Calculations on CrIr4 (I4/m) with PBEsol+DMFT yield a theoretical band gap of 0.00 eV.
Calculations on orthorhombic Nb2Au (Fmmm) with GGA-PBEsol yield a theoretical band gap of 0.00 eV.